Simulation summary

crystal, space group, system, functional, density of states within about 0.4 eV of the Fermi energy [states/eV per atom]
CuAl2-type Ta2Ni, I4/mcm, "Li substituting for Ni, 1 in 8", GGA-PBEsol, 0.953